DFT results

[AM05] BaHN (space group I4mm, no. 107) (remark: doubtful): average electron effective mass = 0.43 m₀
[GGA-PBEsol] ordered KNa0.5Li0.5ZnSe2 (space group C222, no. 21): average electron effective mass = 0.18 m₀
[r2SCAN meta-GGA] ordered Cu2ZrSe2.5S0.5 (space group Cm, no. 8): average electron effective mass = 0.80 m₀
[r2SCAN meta-GGA] Ba2AlTaO6 (space group Fm-3m, no. 225): average electron effective mass = 0.92 m₀
[WC] NbRhGe (space group F-43m, no. 216): average electron effective mass = 0.20 m₀
[r2SCAN meta-GGA] Na2LiN9 (space group C2/m): average electron effective mass = 1.24 m₀
[GGA-PBEsol] Mg4Te7O (space group R3, no. 146): average electron effective mass = 0.48 m₀
[r2SCAN meta-GGA] SrCaBiBr (space group R3m): average electron effective mass = 0.22 m₀
[r2SCAN meta-GGA] BeZnGe2N4 (space group I-4, no. 82): average electron effective mass = 0.26 m₀
[GGA-PBEsol] PdSnF6 (space group R-3m, no. 166): average electron effective mass = 0.55 m₀
[AM05] Sr2AlO3H (space group I4mm, no. 107): average electron effective mass = 1.53 m₀
[HISS] Zn2HgSTe2 (space group Imm2, no. 44): average electron effective mass = 0.12 m₀
[MS1] ordered Cs2AuP0.5As0.5 (space group Amm2, no. 38): average electron effective mass = 0.47 m₀
[GGA-PBEsol] Pb2CrSbO6 (space group C2/m) (remark: doubtful: the gap is so narrow that the bands may be inverted): average electron effective mass = 1.79 m₀
[r2SCAN meta-GGA] AgSiAs (space group R3m, no. 160): average electron effective mass = 0.19 m₀
[LDA (VWN)] Ba2SrPbSe4 (space group P2/m, no. 10) (remark: doubtful): average electron effective mass = 0.44 m₀
[r2SCAN+D3(BJ)] Sb4SSe3Te2 (space group R3m): average electron effective mass = 0.16 m₀
[HSE06 hybrid DFT] Rb2TeBr4 (space group I4/mmm, no. 139): average electron effective mass = 0.66 m₀
[r2SCAN meta-GGA] BaCa2Mg6Sb6 (space group P-31m, no. 162): average electron effective mass = 0.32 m₀
[r2SCAN meta-GGA] NaAgPtF6 (space group P312) (remark: doubtful): average electron effective mass = 3.71 m₀
[BEEF-vdW] In2OTe2 (space group I4_1md, no. 109): average electron effective mass = 0.13 m₀
[mBEEF] LiLuSTe (space group P3m1): average electron effective mass = 0.79 m₀
[HSE06 hybrid DFT] CdGePSb (space group I212121): average electron effective mass = 0.05 m₀
[GGA-PBEsol] Na3AgAu2C6 (space group C2/m, no. 12): average electron effective mass = 0.28 m₀
[r2SCAN+D3(BJ)] ordered P2Se0.75S0.25 (space group Cm, no. 8): average electron effective mass = 0.23 m₀
[r2SCAN meta-GGA] K2CaGe2S4 (space group C2/m, no. 12): average electron effective mass = 0.39 m₀
[revTPSS] Na2CaHfTe4 (space group P2/m, no. 10) (remark: doubtful): average electron effective mass = 0.35 m₀
[GGA-PBEsol] Li4SrSb2 (space group R-3m, no. 166): average electron effective mass = 0.35 m₀
[HSE06 hybrid DFT] ordered Sn0.5Si0.5PbO4 (space group Immm, no. 71): average electron effective mass = 0.19 m₀
[HSE06+D3(BJ)] Te3SeO8 (space group Ama2, no. 40) (remark: doubtful): average electron effective mass = 1.23 m₀
[GGA-PBEsol] CaHgZn2Te4 (space group I-4, no. 82): average electron effective mass = 0.09 m₀
[DFT-LDA] Sb3O4I (space group P4/mmm): average electron effective mass = 0.19 m₀